Simulation summary

monoclinic C$_{6}$N$_{6}$O$_{3}$ (P2$_{1}$, monoclinic), at p = 6 GPa by PBEsol+D3(BJ) → theoretical band gap E$_{g}$ 2.41 eV
monoclinic Zr$_{2}$CoPdSi$_{2}$ (C2/m, monoclinic) by PET-OMat-S (machine-learned potential) → G$_{VRH}$ 88.86 GPa, Young's modulus (Voigt–Reuss–Hill average) 225.3 GPa, isotropic Poisson ratio (VRH) 0.268, isotropic aggregate V$_{P}$ 6.285 km/s, isotropic aggregate V$_{S}$ 3.539 km/s, Debye temperature (elastic) 467.6 K
RhPtAl2 (P4/mmm) by PBEsol → Debye temperature (elastic) 401.8 K
MgAu4Sb2 (P42/mnm) by MACE-MPA-0 (machine-learned potential) → V/N 22.5 A^3/atom
monoclinic ordered Mg$_{0.5}$Zn$_{0.5}$Se (Cm, monoclinic) by LDA (remark: doubtful: it includes the strain energy of another functional's geometry) → energy per atom referenced to the Pmc21 atomic arrangement 7.444 meV atom⁻¹
Cs2AuBi (Cmcm) by HSE06 → unit-cell edge length a 11.95 angstrom, lattice constant b 8.109 angstrom, c 7.495 angstrom, density 6.145 g cm⁻³, mean NN distance 3.237 angstrom, minimum distance from Bi to its nearest neighbors 2.747 angstrom
zinc-blende MgSe (F-43m) by HSE06 → theoretical direct gap E$_{g}$,dir 3.638 eV, median photon energy of the optical transitions 7.360 eV [measured: band gap = 4.0 eV (zincblende)]
orthorhombic ordered Hg$_{0.2}$Zn$_{0.8}$S$_{0.6}$Se$_{0.4}$ (Imm2, orthorhombic), (100)-plane biaxial strain: +1.2% by OFR2 → theoretical band gap E$_{g}$ 0.91 eV